Calculated properties

crystal, symmetry, system, method, remark, result, measured
Cu₂Co₅, Immm, "(100) face, 6.2 Å thin film", AM05, doubtful, spin polarization near the Fermi level -72.47 %, -
La₂GeI₂, R3̄m, "2D slab, 2-layer", HSE06+D3, -, IP 5.17 eV, -
Sc₂MgO, R3m, "(112̄0) face, 9.6 Å thin film", DFT-r2SCAN, -, surface formation energy 1.18 J/m^2, -
CrMn₂GeS₆, R3, "neutral S-site vacancy (V_S) (site 2 of 2), periodic cell with 30 atoms", DFT-PBEsol, -, average outward relaxation of the first-neighbor shell around the defect -0.208 Å; greatest distance moved by any host atom 0.933 Å, -
CaScPt2Ga2, P-3m1, "(11-20) surface, 8.7 Å film", DFT-r2SCAN, -, mean density of states in a window of roughly ±0.2 eV centred on E_F 0.620 states/eV per atom, -
ZnCo₃, R3̄m, "(101̄0) face, 5.1 Å thin film", DFT-PBEsol, -, work function 4.60 eV, -
In₂CoO₄, Fd3̄m, -, optB88-vdW, -, computed width of the largest electronic gap close to E_F 0.746 eV; computed energy gap between occupied and unoccupied states 0.000 eV, -
Zr₂Mg₃, R3̄m, "(0001) face, 12.9 Å thin film", DFT-r2SCAN, -, work function 3.94 eV, -
V₂TaTiO₆, R3, "substitutional Mo on the vanadium site (Mo_V) (site 1 of 2), on 1 of 8 sublattice sites", r2SCAN+rVV10, "doubtful: the average over energy may be far from the value at the Fermi level itself, and can even change the other way", mean density of states in a window of roughly ±0.4 eV centred on E_F 0.289 states/eV per atom, -
theta-Al₂O₃, -, "neutral O-site vacancy (V_O) (site 1 of 3), periodic cell with 30 atoms", DFT-PBEsol, -, computed width of the largest electronic gap close to E_F 3.573 eV; computed energy gap between occupied and unoccupied states 3.573 eV, "undoped Al2O3 (θ, C2/m): band gap 7.4 eV"
MoNbN, P4/nmm, "(100) face, 12.3 Å thin film", DFT-r2SCAN, -, mean density of states in a window of roughly ±0.2 eV centred on E_F 0.477 states/eV per atom, -
Co₈W, I4/mmm, "(001) face, 7.0 Å thin film", DFT-r2SCAN, -, computed VBM–CBM gap 0.00 eV, -
SnIr₂LaSb, Cmme, "substitutional Ga on the Sn site (Ga_Sn), on 1 of 6 sublattice sites", DFT-HSE06, -, substitution energy -0.14 eV, -
Ni₂TiHf, P2₁/m, "(010) face, 7.9 Å thin film", DFT-PBEsol, -, surface formation energy 2.28 J/m^2, -
CrWO₄, Cmmm, "(010) face, 10.0 Å thin film", HSE03, not the ground state, computed VBM–CBM gap 0.00 eV, -
AlLaGeO₅, C2/c, "neutral La-site vacancy (V_La), periodic cell with 32 atoms", DFT-PBEsol, -, computed width of the largest electronic gap close to E_F 3.573 eV; computed energy gap between occupied and unoccupied states 0.160 eV, -
WTe₂, -, "substitutional Bi on the Te site (Bi_Te) in a sheet, on 1 of 24 sublattice sites", DFT-HSE06, -, work function 4.85 eV, -
α-MgLiN, F4̄3m, "neutral Li-site vacancy (V_Li), 48-atom simulation cell, with respect to the elemental phases", DFT-HSE06, doubtful: it includes the strain energy of another functional's geometry, E_f 2.73 eV, -
KNa2Au3P2, R-3m, "neutral K-on-Au antisite, 32-atom cell, from the pure elements", DFT-HSE06, doubtful: it includes the strain energy of another functional's geometry, E_f 1.98 eV, -
Ti5Sn3, P63/mcm, "Rh substituting for Ti (8-fold site), 1 in 20", DFT-r2SCAN, -, lattice parameter a 8.026 Å; length of lattice vector c 5.399 Å; mean distance between the dopant and its 8 nearest neighbours 2.757 Å; lattice volume change on a per-atom basis -0.851 %, -
Al₂GaIn₂As₅, C2, -, DFT-r2SCAN, -, mean atomic volume 24.9 Å³ per atom, -
InSnCrF6, P3, "sheet, 1 layer", r2SCAN+rVV10, doubtful, net magnetic moment μ 0.33 μB per atom, -
V2AgO6, P-1, "(100) surface, 3.5 Å film", DFT-r2SCAN, -, EA 6.40 eV, -
ZnAg₄Sr, P3m1, "substitutional Y on the Sr site (Y_Sr), on 1 of 9 sublattice sites", MACE-MPA-0 (machine-learned potential), -, substitution energy 0.45 eV, -
W₃Nb₄C₃N₄, P3m1, -, WC, doubtful: it includes the strain energy of another functional's geometry, E_f -0.74 eV/atom, -
Al₂Y₄La, -, "(112̄0) surface slab, ~8 Å thick, indexed on the ordered crystal's axes, outermost Al replaced by Ga", DFT-PBEsol, -, mean density of states in a window of roughly ±0.2 eV centred on E_F 1.269 states/eV per atom, -
Ag3Zn4Al2, C2/m, "Pt substituting for Ag (next to 2 Ag, 4 Al and 6 Zn), 1 in 12", DFT-HSE06, -, mean density of states in a window of roughly ±0.4 eV centred on E_F 0.246 states/eV per atom, -
Y₄AsPSe₂, P2/m, "neutral P-site vacancy (V_P), periodic cell with 32 atoms", DFT-PBEsol, -, mean density of states in a window of roughly ±0.4 eV centred on E_F 0.370 states/eV per atom, -
Li3LaAt6, C2, "neutral Li vacancy (site 1 of 3), 30-atom cell", DFT-r2SCAN, -, average outward relaxation of the first-neighbor shell around the defect 0.079 Å; greatest distance moved by any host atom 0.100 Å, -
Zn₄VTi, P4/mmm, "(110) face, 9.6 Å thin film", DFT-r2SCAN, doubtful: the cell isn't fully relaxed, mean density of states in a window of roughly ±0.2 eV centred on E_F 0.435 states/eV per atom; spin polarization near the Fermi level 9.78 %; largest atomic spin magnetic moment 2.317 Bohr magnetons, -
FePd5Cu6, Immm, "(001) surface, 17.2 Å film", WC, doubtful: it includes the strain energy of another functional's geometry, surface formation energy 1.90 J/m^2, -
GaInS₃, Cc, -, DFT-PBEsol, -, E_f -0.61 eV/atom, -